Computed values

[HSE] Sr2CeIrO6 [P21/c], (010) surface, 5.8 Å film: electron affinity = 3.11 eV
[GGA-PBEsol] LaYRh4Si4 [Cmmm], Ni substituting for Si (site 1 of 2), 1 in 12: density of states within about 0.4 eV of the Fermi level = 0.487 states/eV per atom
[r²SCAN] YCuO3 [Pnma], Hf-on-Y substitution, 1/8 substitution: lattice constant a = 6.167 Å, lattice constant b = 6.974 Å, lattice constant c = 5.160 Å, mean distance from the doped site to its 8 nearest neighbours = 2.241 Å, change in volume per atom = -1.393 %
[r²SCAN] Ba2In2O5 [Ima2], Ge substituting for In (6-fold site), 1 in 8: substitution energy = 1.05 eV
[HSE12] TiNb2Cu [P4mm], Mo-on-Ti substitution, 1/8 substitution: density of states within about 0.4 eV of the Fermi level = 0.656 states/eV per atom
[HSE] Si2GeSn(100) surface [Ama2], 8.0 Å thick hydrogen-passivated film: calculated smallest direct gap = 1.592 eV
[HSE] Sc3AgRh2Ge3 [Amm2]: density of states within about 0.4 eV of the Fermi level = 0.362 states/eV per atom
[HSE] MgSnIn4S8 [R3m], neutral S vacancy (next to 2 In, 1 Mg and 1 Sn), 28-site supercell (remark: doubtful: the average over energy may be far from the value at the Fermi level itself, and can even change the other way): density of states within about 0.4 eV of the Fermi level = 0.014 states/eV per atom
[HSE] Ti4PdS8 [I-4m2]: calculated smallest direct gap = 0.177 eV
[SevenNet-0 (machine-learned potential)] Ba2Cu2SO3 [Fmmm] (remark: doubtful: the cell and its end members may not have kept one structure): energy of mixing from BaCuO2 and BaCuS2 in the P4/mmm structure = 82.73 meV/atom
[optB88-vdW] Pt2Al3 [P-3m1]: density of states within about 0.4 eV of the Fermi level = 0.195 states/eV per atom
[vdW-DF2] Ba4Ag3Cu [Pmm2], neutral Ag on the Cu site, 32-site supercell: density of states within about 0.4 eV of the Fermi level = 0.779 states/eV per atom